Simulation summary

TaVMo8Si6 (space group C2), neutral Si vacancy (next to 8 Mo, 1 Ta and 1 V), 32-atom cell / DFT (PBEsol) / near-Fermi-level density of states (DOS, window half-width ≈ 0.4 eV): 0.652 states/eV per atom
Ga₂CuPtCa (space group P4/nmm), (100) slab, 4.3-Å-thick slab / DFT (r2SCAN) / surface energy σ: 1.10 J m⁻²